Computed values

IrPtSi [F-43m], (110) surface, 11.9 Å film / vdW-DF / mean density of states in a window of roughly ±0.2 eV centred on E$_F$ 0.436 states/eV per atom
Hf$_3$TiS$_4$Se$_4$ [Cm], atomically thin sheet, 1 layer / rev-vdW-DF2 / electron affinity 5.54 eV